According to DFT (r2SCAN), S-for-Si substitution at the CSL interface of tetragonal WSi2(110) and TiN(111) (Ti-terminated) (one solute atom per 0.71 nm², matched at 4:9 surface cells, rotated by 0.2°, TiN strained by 1.2% and 0.4%) (remark: not checked against measurements; an idealized interface, with no sites tried inside the TiN; the conductor would break within itself first) has an E_seg^FS, substitutional solute from bulk WSi2 to the WSi2 fracture surface (negative = bound) of -3.19 eV.